C9H13NO6S [P2_1] / r2SCAN+rVV10 / mean C Bader volume 9.8 Å³ / mean H Bader volume 4.4 Å³ / mean O Bader volume 17.3 Å³ / mean N Bader volume 11.7 Å³ / mean S Bader volume 5.1 Å³
La3GeSe2 [Immm] / r2SCAN+rVV10 / mean La Bader volume 23.6 Å³ / mean Ge Bader volume 36.4 Å³ / mean Se Bader volume 33.7 Å³
RhPSe [Pbca] / r2SCAN / mean Rh Bader volume 15.5 Å³ / mean P Bader volume 15.2 Å³ / mean Se Bader volume 19.8 Å³
ZrSbS4 [C2/m] / r2SCAN+rVV10 / mean Zr Bader volume 12.5 Å³ / mean Sb Bader volume 16.8 Å³ / mean S Bader volume 27.8 Å³
Na2Cu2B12O21 [C2/c] / r2SCAN+U / mean Na Bader volume 9.3 Å³ / mean Cu Bader volume 10.1 Å³ / mean B Bader volume 1.4 Å³ / mean O Bader volume 14.8 Å³
BaHfSi2O7 [C2] / r2SCAN / mean Ba Bader volume 22.6 Å³ / mean Hf Bader volume 10.4 Å³ / mean Si Bader volume 2.9 Å³ / mean O Bader volume 15.4 Å³
ZrNbO4F [P222_1] / r2SCAN / mean Zr Bader volume 10.1 Å³ / mean Nb Bader volume 9.4 Å³ / mean O Bader volume 14.7 Å³ / mean F Bader volume 14.9 Å³
K3Y3USe8 [R-3m] / r2SCAN+rVV10 / mean K Bader volume 21.8 Å³ / mean Y Bader volume 15.3 Å³ / mean U Bader volume 20.8 Å³ / mean Se Bader volume 39.6 Å³
Co7Ge4 [P-6m2] / r2SCAN / mean Co Bader volume 11.2 Å³ / mean Ge Bader volume 14.1 Å³
LiTl3Mo2O8 [P63mc] / r2SCAN / mean Li Bader volume 2.9 Å³ / mean Tl Bader volume 28.6 Å³ / mean Mo Bader volume 11.2 Å³ / mean O Bader volume 16.9 Å³
Cs2P3 [Fddd] / r2SCAN+rVV10 / mean Cs Bader volume 39.7 Å³ / mean P Bader volume 30.9 Å³
AuGaBi3 [Ima2] / r2SCAN+rVV10 / mean Au Bader volume 24.9 Å³ / mean Ga Bader volume 18.1 Å³ / mean Bi Bader volume 32.1 Å³
Ta5Sn2Si [I4/mcm] / r2SCAN / mean Ta Bader volume 16.7 Å³ / mean Sn Bader volume 21.4 Å³ / mean Si Bader volume 16.3 Å³
Ba3Pd4Al7 [C2/m] / r2SCAN / mean Ba Bader volume 28.1 Å³ / mean Pd Bader volume 30.9 Å³ / mean Al Bader volume 16.2 Å³
BaPt2GaGe [I4mm] / r2SCAN / mean Ba Bader volume 25.7 Å³ / mean Pt Bader volume 23.9 Å³ / mean Ga Bader volume 17.5 Å³ / mean Ge Bader volume 19.4 Å³
NaFe2(HPO4)(PO4) [P-1] / r2SCAN+U / mean Na Bader volume 9.0 Å³ / mean Fe Bader volume 12.2 Å³ / mean H Bader volume 1.4 Å³ / mean P Bader volume 2.8 Å³ / mean O Bader volume 16.9 Å³
In3CrS6 [R3] / r2SCAN / mean In Bader volume 15.6 Å³ / mean Cr Bader volume 10.1 Å³ / mean S Bader volume 25.3 Å³
Zr3PdPt2Zn3 [P-62m] / r2SCAN / mean Zr Bader volume 13.9 Å³ / mean Pd Bader volume 20.4 Å³ / mean Pt Bader volume 24.6 Å³ / mean Zn Bader volume 14.9 Å³
cubic Laves phase LuAl2 [Fd-3m] / r2SCAN / mean Lu Bader volume 16.7 Å³ / mean Al Bader volume 20.2 Å³
MgPt2Au [I4/mmm] / r2SCAN / mean Mg Bader volume 5.2 Å³ / mean Pt Bader volume 19.9 Å³ / mean Au Bader volume 19.0 Å³
MnPd5Cu4 [P4/mmm] / r2SCAN / mean Mn Bader volume 10.9 Å³ / mean Pd Bader volume 16.1 Å³ / mean Cu Bader volume 11.0 Å³
BaLa14Y [Amm2] / r2SCAN / mean Ba Bader volume 34.3 Å³ / mean La Bader volume 39.6 Å³ / mean Y Bader volume 36.5 Å³
Sr3CaNi [Pm-3m] / r2SCAN / mean Sr Bader volume 29.2 Å³ / mean Ca Bader volume 72.0 Å³ / mean Ni Bader volume 49.3 Å³
NdZnPO [R-3m] / r2SCAN / mean Nd Bader volume 17.7 Å³ / mean Zn Bader volume 13.5 Å³ / mean P Bader volume 25.1 Å³ / mean O Bader volume 14.9 Å³